Calculated properties

La$_3$Bi$_7$ (space group Cmmm), (100) facet, 9.7 Å thick layer; HISS; density of states within about 0.2 eV of the Fermi level: 0.387 states/eV per atom
TlHfSe2Cl (space group P21/m); r²SCAN; theoretical band gap: 1.4 eV